Calculated properties

Calculations on a neutral tungsten vacancy (next to 3 Se and 3 Te) in trigonal W2SSe2Te (P3m1, #156) (24-atom cell, from the pure elements) with SevenNet-0+D3(BJ) (machine-learned potential) yield a formation energy of 1.67 eV.
With vdW-DF2, we obtain for the monoclinic K2VBr6 (001) surface (C2/m, #12) (11.8 Å film) an ionization potential of 5.69 eV.
With rMS-RPBEl, we obtain for the tetragonal Y5AuTe4 (001) surface (I4/m, #87) (9.1 Å film) (remark: doubtful: it includes the strain energy of another functional's geometry) a surface energy of 0.46 J/m2.
Calculations on Pt2PdZn4 (I4/mmm) with optPBE-vdW yield a density of states within about 0.4 eV of the Fermi level of 0.285 states/eV per atom.
Calculations on Au substituting for Ru in hcp Ru (P63/mmc) (1 in 36) with BLYP (remark: doubtful: it includes the strain energy of another functional's geometry) yield a substitution energy of 1.42 eV.
With HSE, we obtain for Sn substituting for Mg in Mg2PdNi (P4/mmm) (1 in 16) a density of states within about 0.4 eV of the Fermi level of 0.276 states/eV per atom.
With SevenNet-l3i5 (machine-learned potential), we obtain for SnGeTe2 (Cm) a formation energy of -0.19 eV/atom.
With sX-LDA, we obtain for the rhombohedral CdCN2 (11-20) surface (R-3m, #166) (8.8 Å film) an electron affinity of 2.80 eV.